PET-MAD-S 1.6 (machine-learned potential) predicts that a tetragonal SrCa₂Ga₂(100) slab [No. 139] (film 9.7 angstroms in thickness) has a surface energy γ of 0.6 J m-2.
r2SCAN+rVV10 predicts that the (001) surface of Ba2PbF6 [Immm] (19.2 Å film) has a surface energy γ of 0.6 J m-2.
DFT-LDA gives an orthorhombic Ag₂GeSbS₄(010) slab [No. 31] (film 12.0 angstroms in thickness) (remark: doubtful: it includes the strain energy of another functional's geometry) a surface energy γ of 0.3 J m-2.
mBEEF gives a rhombohedral KRhSe₂(112̄0) slab [No. 160] (film 3.8 angstroms in thickness) (remark: doubtful: it includes the strain energy of another functional's geometry) a surface energy γ of 0.5 J m-2.
MACE-MPA-0 (machine-learned potential) gives a tetragonal Ta₂Al(001) slab [No. 141] (film 12.9 angstroms in thickness) a surface energy γ of 1.7 J m-2.
HSE12s+SOC predicts that a tetragonal La₂SbO₂(101) slab [No. 139] (film 11.5 angstroms in thickness) (remark: doubtful: it includes the strain energy of another functional's geometry) has a surface energy γ of 0.7 J m-2.
r2SCAN meta-GGA predicts that the (001) surface of Sc3AlN4 [Pmmn] (12.3 Å film) has a surface energy γ of 2.8 J m-2.
MACE-MPA-0 (machine-learned potential) predicts that the (010) surface of Mg2ZnO3 [Cmmm] (12.7 Å film) has a surface energy γ of 0.6 J m-2.